Calculated properties

Crystal, Method, Remark, log10 of the high-pressure-limit rate constant (cm³ molecule⁻¹ s⁻¹) at 100 °C, log10 of the high-pressure-limit rate constant (cm³ molecule⁻¹ s⁻¹) at 200 °C, log10 of the high-pressure-limit rate constant (cm³ molecule⁻¹ s⁻¹) at 300 °C, log10 of the high-pressure-limit rate constant (cm³ molecule⁻¹ s⁻¹) at 400 °C
gas-phase reaction of In(CH3)3 with (CH3)2NNH2 to form In(CH3N(CH3)NH)(CH3)2 by proton transfer and CH4 elimination, transition-state theory with Eckart tunneling on CCSD(T)//ωB97X-D3(BJ), "the same calculation in ωB97M-V missed its lab check on rates; its basis overbinds saddles with such heavy atoms, so the barrier is probably too low", -22.6, -21.3, -20.3, -19.6
insertion reaction SiH(CH3)3 + SiCl2 → CH3SiH(CH3)SiCl2CH3 in the gas phase, transition-state theory with Eckart tunneling on ωB97M-V//ωB97X-D3(BJ), this method missed its lab check on rates; may be far slower at low pressure, -30.5, -27.3, -25.1, -23.6